Simulation summary

## KLaZr$_{2}$O$_{6}$ (space group Amm2, #38)
PBEsol results
hole mass (harmonic mean over directions): 1.387 m_e

## InScZnO$_{4}$ (space group R3m, #160), uniaxial [1-100] strain of +1.5%
PBEsol results
hole mass (harmonic mean over directions): 1.970 m_e
energy relative to the unstrained cell: 1.092 meV/atom
uniaxial stress, positive in tension: 2.051 GPa

## YScAlInN4 (space group Cm), -2.4% uniaxial strain along [001]
r2SCAN results
hole mass (harmonic mean over directions): 0.674 m_e
energy relative to the unstrained cell: 3.067 meV/atom
uniaxial stress, positive in tension: -3.142 GPa

## Li$_{2}$NbAsO$_{6}$ (space group R3, #146)
WC results
remark: doubtful
hole mass (harmonic mean over directions): 2.880 m_e

## cubic SrZrO3 (space group Pm-3m), +3% biaxial strain in the (111) plane, other dimensions held
WC results
hole mass (harmonic mean over directions): 1.299 m_e
energy relative to the unstrained cell: 28.13 meV/atom
mean in-plane stress, positive in tension: 9.884 GPa

## ordered Sc$_{0.75}$In$_{0.25}$N (space group Cmmm, #65), +2% [001] uniaxial strain, lateral dimensions fixed
PBE results
hole mass (harmonic mean over directions): 0.413 m_e
energy relative to the unstrained cell: 5.367 meV/atom
uniaxial stress, positive in tension: 7.337 GPa

## Na$_{2}$H$_{2}$OS (space group Pm, #6)
PBEsol results
remark: doubtful
hole mass (harmonic mean over directions): 1.253 m_e

## ordered In$_{0.5}$Ga$_{1.5}$O$_{3}$ (space group Cm, #8), under biaxial strain of -1% in the (010) plane
PBE results
remark: doubtful
hole mass (harmonic mean over directions): 1.379 m_e

## CsKMgSe$_{2}$ (space group P-4m2, #115), under 3 GPa
PBEsol results
remark: doubtful
hole mass (harmonic mean over directions): 1.167 m_e

## SrBi$_{2}$O$_{6}$ (space group P-31m, #162)
PBEsol results
hole mass (harmonic mean over directions): 3.667 m_e

## CdPbSeTe (space group Pmm2, #25)
PBE results
hole mass (harmonic mean over directions): 0.567 m_e

## LaYTaNbO$_{8}$ (space group P2, #3), under biaxial strain of -0.75% in the (001) plane
PBEsol results
hole mass (harmonic mean over directions): 1.892 m_e
energy relative to the unstrained cell: 1.304 meV/atom
mean in-plane stress, positive in tension: -1.905 GPa

## ordered Cd$_{0.25}$Zn$_{0.75}$S (space group P3m1, #156)
PBEsol results
hole mass (harmonic mean over directions): 0.469 m_e

## ordered MnS$_{0.5}$Se$_{0.5}$ (space group C2/m, #12)
mBJ results
hole mass (harmonic mean over directions): 0.321 m_e
largest spin moment on one atom: 4.235 μB

## ordered Ge$_{0.75}$Si$_{0.25}$ (space group R3m, #160), -3% biaxial strain in (10-10), no Poisson relaxation
PBE results
remark: doubtful: the gap is so narrow that the bands may be inverted
hole mass (harmonic mean over directions): 0.091 m_e

## ZrOS (space group P213), +2.25% biaxial strain in the (001) plane
PBEsol results
hole mass (harmonic mean over directions): 0.654 m_e
energy relative to the unstrained cell: 9.476 meV/atom
mean in-plane stress, positive in tension: 4.518 GPa